DFT results

Within PW91, Si is found to have a bulk modulus B0 of 89 GPa. Measurements on it find a bulk modulus of 98 GPa (diamond).